{"formula": "InGa4P5", "sg": "R3m, rhombohedral", "case": "under uniaxial strain of +2% in the [0001] direction", "xc": "optB88-vdW", "computed E_g (direct) [eV]": 0.840}
{"formula": "BaLu2O4", "sg": "Fd-3m, cubic", "xc": "RS-DDH", "computed E_g (direct) [eV]": 5.764}
{"formula": "Sn3SbO4F3", "sg": "R3, rhombohedral", "xc": "HSE06", "computed E_g (direct) [eV]": 4.014, "hole conductivity effective mass (directional harmonic mean) [m_0]": 3.384}
{"formula": "LiAgTe", "sg": "F-43m", "xc": "HSE06", "computed E_g (direct) [eV]": 0.938}